[rigid-ion Morse (force field)] ordered Ba0.25Ca0.25Sr0.5ZrO3 (Imm2) (remark: doubtful: the cell and its end members may not have kept one structure): energy of mixing from BaSrZr2O6 and CaSrZr2O6 in the Amm2 structure = 1.845 meV/atom